* Rb2ZnTe2 (Ibam, #72): r²SCAN E_f -1.05 eV/atom
* Na3Nb(O2)4 (I-42m): r²SCAN E_f -1.46 eV/atom
* YFeCo (P4/nmm, #129): GGA-PBE E_f -0.08 eV/atom
* lithium magnesium nitride (LiMgN) (P42/mmc, #131): r²SCAN+rVV10 E_f -0.74 eV/atom
* AsBrCl4 (Pmmn, #59): r²SCAN+D4 E_f -0.55 eV/atom
* Rh5Be4Ge (C2/m): r²SCAN E_f -0.67 eV/atom
* ordered Na0.5Li1.5S (P21/m, #11): r²SCAN+rVV10 E_f -1.42 eV/atom
* KTcO(PO4) (Pna21): r²SCAN E_f -2.20 eV/atom
* AuInTe2 (Ibam, #72): r²SCAN+rVV10 E_f -0.27 eV/atom
* ordered Ba0.5Sr0.5Te (Fm-3m, #225): GGA-PBE E_f -1.58 eV/atom
* Re2MnB2 (P4/mbm, #127), non-spin-polarized: r²SCAN E_f -0.11 eV/atom
* NaPbFe2O6 (Pc): r²SCAN E_f -1.38 eV/atom